Simulation summary

theta-Ni2Si in P63/mmc / DFT (r2SCAN) / energy of formation -0.48 eV/atom; vs measured: Ni2Si (anti-PbCl2 type, low-temperature form, Pnma): formation enthalpy -132 kJ/mol, or -0.455 eV/atom (298 K)